First-principles data

Compound	Method	Remark	Result
NaMgAs (001)/magnesium germanium arsenide (001) heterojunction	r²SCAN+rVV10 with HSE06 band edges	-	VBO (NaMgAs − MgGeAs2) -0.734 eV; CBO (NaMgAs − MgGeAs2) -0.491 eV
platinum diselenide/bismuth selenide vdW heterojunction	r²SCAN+rVV10 with HSE06 band edges	this method failed a lab check: barrier for holes	VBO (Bi2Se3 − PtSe2) -0.433 eV